{"compound": "La2MgGa", "space_group": "P4/mmm", "method": "r2SCAN meta-GGA", "d_NN(La–Ga) [Å]": 3.25, "d_NN(La–Mg) [Å]": 3.47}
{"compound": "C3H3N5O4", "space_group": "P21/c, No. 14", "method": "r2SCAN+rVV10", "V/N [Å³/atom]": 10}